Simulation summary

With DFT (r2SCAN), we obtain for Ag2Ti2O5 (space group C2/m, no. 12) (without spin polarization) a calculated direct band gap of 2.15 eV.

Calculations on CaPdO2 (space group C2/m) with DFT (r2SCAN) yield a net magnetic moment μ of 0.00 Bohr magnetons per atom.

Calculations on Mn2CoNi2Si (space group C2/m, no. 12) with DFT (r2SCAN) yield a cell volume per atom of 12.1 Å^3/atom.

With DFT (r2SCAN), we obtain for Ba3Sn3Bi4 (space group P2_1/m, no. 11) a density of 7.30 g/cm³, an energy relative to competing phases of 30 meV per atom, an E_coh per atom of 3.17 eV/atom and a Fermi-level density of states of 0.09 per eV per atom.